Computed values

r2SCAN predicts that AuAlS2 in I-42d has a volume of 21 Å³ per atom.
r2SCAN gives HfTiN in Cmmm a theoretical band gap of 0.0 eV.
perturbation theory (r2SCAN) gives Ru2GeSi in P21 (temperature: 600, bands: hse06, carriers: holes, doping: 19) an electronic permittivity, as AMSET was given it of 37.7.
r2SCAN+rVV10 predicts that BaInSbF(1 0 1) in P4/nmm has a work function of 2.6 eV.
r2SCAN predicts that Sr2CaWO6(1 1 -3) in P21/c has a surface energy of 1.2 J/m².
r2SCAN gives Y3Ge5 in Fdd2 an energy of formation of -0.8 eV per atom.
r2SCAN gives Li4SnC4 in P-3m1 a bulk modulus of 59 GPa.
r2SCAN+U gives Mg2CrNb2O8 in P-1 a volume of 11 Å³ per atom.
r2SCAN, with a core hole predicts that Ba2AuInO4 in P4/mmm has a mean O 1s binding energy with a core hole of 528.34 eV and a range of the O 1s binding energies over the sites of 0.27 eV.
HSE06+D3 predicts that W2Se7 in P3 has a net moment of 0.0 μB per atom.
rev-vdW-DF2 predicts that ScAsS3 in Cmc21 has an energy of formation of -1.1 eV per atom.
r2SCAN+U predicts that CuGaTiO4 in C2/m (no spin) has a theoretical band gap of 1.7 eV.
r2SCAN gives BaSbO3 in Fm-3m a bulk modulus of 137 GPa.
r2SCAN gives Fe2CoPt(0 0 1) in P4/mmm a surface energy of 2.4 J/m².
MPB, on r2SCAN+rVV10 with the gap of HSE06 gives LiNbO3-type ZnTiO3 in R3c a least pitch of two waveguides at 633 nm of 837 nm.
r2SCAN gives TiNb2C3 in Immm a spread of the superconducting gap over the Fermi surface in r2SCAN, with any correction for spin-orbit coupling of 35 %, a London penetration depth without defects in r2SCAN, with any correction for spin-orbit coupling of 41 nm, a coherence length without defects in r2SCAN, with any correction for spin-orbit coupling of 79 nm, a product of λ and the phonons' mean square energy in r2SCAN, with any correction for spin-orbit coupling of 1324 meV² and a logarithmic mean energy of the phonons that couple of 33.6 meV.
HSEsol gives AgSi2P3 in Cmc21 an electronic permittivity of 11.06, a lowest optical vibration at Γ of 55 cm⁻¹ and a highest vibration at Γ, with the longitudinal shift of 564 cm⁻¹.
r2SCAN+rVV10 gives PtS2 in P63mc a shear modulus of 30 GPa and a Young's modulus of 76 GPa.
r2SCAN+rVV10 gives PbP2S6 in Fdd2 a theoretical least direct gap of 2.59 eV.
HSE06 predicts that Ba3CaTe2S3 in P63/m has a theoretical least direct gap of 1.32 eV.
the bands' velocities (r2SCAN, with PBEsol's spin-orbit correction) gives La2ZnSb4 in P-4m2 (spin-orbit: if heavy) a plasma energy in r2SCAN, with any correction for spin-orbit coupling of 4.26 eV.
r2SCANh predicts that CdGeN2 in Pna21 has a static permittivity of 11.
HSEsol predicts that HgGa2Si6Se2 in R-3m has an energy of formation of -0.2 eV per atom.
r2SCAN gives LaMo5ReSe2S6 in P1 a density of 6.57 g/cm³ and a cohesive energy of 5.21 eV/atom.
HSE06 with spin-orbit coupling gives Bi2PTe3Br3 in P31m a share of Rashba's pattern in the valence edge's spins in HSE06 of 100 %.
r2SCAN predicts that Mg2BeSi3P6(1 0 7) in I-42d (remark: may be polar) has a surface energy of 1.0 J/m².
r2SCAN gives Bi3TiO7 in C2221 a density of 8.48 g/cm³, an energy above competing phases of 68 meV/atom, a cohesive energy of 4.61 eV/atom and a states at Fermi level of 0.38 per eV per atom.
an independent-particle absorption spectrum (r2SCAN, shifted to HSE06's gap) gives Zn3ZrTi2N6 in P31m (gap: HSE06, wavelength: 589, thickness: 500) a theoretical height of the onset of absorption above the band gap of 0.37 eV, a refractive index at 589 nm of 3.13 and a birefringence at 589 nm of 0.336.
r2SCAN predicts that KBa2V4Si2N11 in P4bm has a shear modulus of 60 GPa and a Young's modulus of 151 GPa.
optB86b-vdW gives Mo2SiSe2S4 in P3m1 an energy of formation of -0.7 eV per atom.
r2SCAN, of the electrons alone, at long wavelengths predicts that CaTiO3 in R3c has a birefringence of 0.088 and a refractive index of 2.286. In experiments on CaTiO3 (perovskite, Pnma), the size of the birefringence is 0.017 (at 589 nm) and the refractive index is 2.34 (natural mineral).
HSE06+D3 gives HgIn2GaS3 in P-3m1 an energy of formation of -0.5 eV per atom.